Simulation summary

We ran mBEEF on Al3V2 [C2/m] and found that its DOS near EF (about ±0.4 eV) is 0.424 states/eV per atom. When CoFeMnTi [F-43m] is calculated with vdW-DF-C09, the total magnetic moment per atom is 1.0 μ_B/atom. When SrCaMgPBi [Cmc21] is calculated with HSE06, the calculated energy gap is 1.3 eV. When Sn_As (site 1 of 3) in Pb2As3O6Br [P21/m] (1 in every 12 substituted) is calculated with BEEF-vdW (remark: doubtful: it includes the strain energy of another functional's geometry), the substitution energy is 0.6 eV. We ran HSE06 on Mg_Zn in Al6Zn2Fe [P31m] (1 in every 12 substituted) and found that its substitution energy is 0.8 eV. When the CrLiRb2I6 (10-10) surface [P-3m1] (t_film = 13.6 Å) is calculated with HSE06, the electron affinity is 3.8 eV. We ran SevenNet-0 (machine-learned potential) on CuBa2Si3 [Fmmm] and found that its VRH shear modulus G is 19.91 GPa, its VRH Young's modulus is 52.50 GPa, its Poisson's ratio (Voigt–Reuss–Hill average) is 0.318, its polycrystalline longitudinal sound velocity is 4.030 km s⁻¹, its vt (polycrystal) is 2.081 km s⁻¹ and its Debye temperature from elastic wave velocities is 235.9 K. We ran HSE06 on neutral V_Ti in Zn2PdTi [F-43m] (32-atom simulation cell) and found that its DOS near EF (about ±0.4 eV) is 0.420 states/eV per atom. When a (11-20) film of InCdPSe (thickness: approx. 8 Å, indexing: ordered cell, substitution: Sb for outermost P) is calculated with WC, the electron affinity is 3.8 eV. We ran r2SCAN on the ZnIr2Sc3 (101) surface [P4/mmm] (t_film = 12.1 Å) and found that its DOS near EF (about ±0.2 eV) is 0.568 states/eV per atom. We ran HSE06 on MnTaTi [I4mm] (remark: doubtful: it includes the strain energy of another functional's geometry) and found that its ΔHf is 0.3 eV atom⁻¹. When Sr_Ba in Au2Ca2Ba [Cmc21] (1 in every 6 substituted) is calculated with GAM, the DOS near EF (about ±0.4 eV) is 0.693 states/eV per atom. When the Zn3CdSe2Te2 (11-20) surface [P3m1] (t_film = 10.5 Å) is calculated with PBEsol, the electron affinity is 3.9 eV. When a sheet of Re2SSe2Te [P-1] (number of layers: 2) is calculated with HSE06+D3, the calculated smallest direct gap is 1.920 eV. When CoNiP [P4/nmm] is calculated with r2SCAN, the volume is 11 Å³ per atom. When As_Al in gamma-AlTi (with 6.25% arsenic) is calculated with vdW-DF-C09, the DOS near EF (about ±0.4 eV) is 0.841 states/eV per atom. When the Al6Zn2Rh (10-10) surface [P-62m] (t_film = 12.3 Å) is calculated with r²SCAN+D3(BJ)-ATM, the DOS near EF (about ±0.2 eV) is 0.315 states/eV per atom. When MnP-type MoAs [Pnma] is calculated with HSE06, the DOS near EF (about ±0.4 eV) is 0.414 states/eV per atom, the VRH shear modulus G is 100.1 GPa, the VRH Young's modulus is 257.1 GPa, the Poisson's ratio (Voigt–Reuss–Hill average) is 0.284, the polycrystalline longitudinal sound velocity is 6.094 km s⁻¹ and the vt (polycrystal) is 3.348 km s⁻¹. We ran PBEsol+DMFT on Zn_Mn (next to 4 Co and 4 Mn) in AlCoMn2 [F-43m] (1 in every 16 substituted) and found that its largest lasting magnetic moment of any d shell in the paramagnetic regime is 3.221 Bohr magnetons and its largest instantaneous d-shell moment m_inst is 3.458 Bohr magnetons. We ran SevenNet-0 (machine-learned potential) on Bi2PtSe [R-3m] (remark: doubtful: it relaxed to a cell whose proportions differ from the given one's by over 8%) and found that its volume is 26 Å³ per atom. When the (110) surface of W3MoCr2 [P4/mmm] (4.3 Å film) is calculated with HSE06 (remark: doubtful: it includes the strain energy of another functional's geometry), the E_surf is 3.5 J/m². When Al3CuCo2 [P4/mmm] is calculated with r²SCAN+SOC, the DOS near EF (about ±0.4 eV) is 0.370 states/eV per atom. When PtTiSe4 [C2/m] is calculated with rVV10, the ΔHf is -0.7 eV atom⁻¹. We ran PBEsol on neutral Ti_Sc in Ti2ScLiO6 [Pmc21] (relative to the pure elements, supercell of 40 atoms) and found that its E_form is 2.2 eV. When SnFe2Sr2BaO9 [P-3m1] is calculated with PBEsol (remark: doubtful: the cell and its end members may not have kept one structure), the ΔE_mix vs. P-3m1 Sr3Fe2SnO9 and P-3m1 Ba3Fe2SnO9 is 5.977 meV per atom. We ran HSE06 on neutral Li_i in NiTeO4 [Imma] (24-atom simulation cell) (remark: not the ground state; doubtful: the moment doesn't fit the electron count, so bands are partly filled on this k-mesh) and found that its calculated largest gap near EF is 1.659 eV, its calculated energy of the lowest unoccupied state relative to the highest occupied state is 0.000 eV, its net spin magnetisation per cell is 8.75 Bohr magnetons and its max. atomic spin moment ms is 1.732 Bohr magnetons. When Ga2Ru3Mn [P2/m] is calculated with r2SCAN, the DOS near EF (about ±0.4 eV) is 0.630 states/eV per atom, the spin polarization near the Fermi level is 28.88 % and the max. atomic spin moment ms is 3.383 Bohr magnetons. We ran PBEsol on AgRh2Zr2 [P4/mbm] and found that its elastic stiffness coefficient c44 is 59.54 GPa, its Poisson's ratio (Voigt–Reuss–Hill average) is 0.349, its polycrystalline longitudinal sound velocity is 4.971 km s⁻¹, its vt (polycrystal) is 2.392 km s⁻¹ and its Debye temperature from elastic wave velocities is 307.3 K. We ran PBEsol on Mo_Ta in TaO2F [Ima2] (1 in every 8 substituted) and found that its lattice constant a is 5.609 Å, its lattice constant b is 5.623 Å, its unit cell dimension c is 7.659 Å, its mean dopant–neighbour distance over the 6 closest atoms is 1.952 Å and its relative change in mean atomic volume is -0.627 %. When Cl substituting for Se (4-fold site) in BaScCuSe3 [Cmcm] (1 in 18) is calculated with rev-vdW-DF2, the calculated largest gap near EF is 0.734 eV and the calculated energy of the lowest unoccupied state relative to the highest occupied state is 0.000 eV. We ran r2SCAN on a sheet of PdCl2 and found that its ionization potential is 6.7 eV. We ran PET-OMAD-S (machine-learned potential) on Mg5Se3STe [Cm] and found that its bulk modulus is 60 GPa.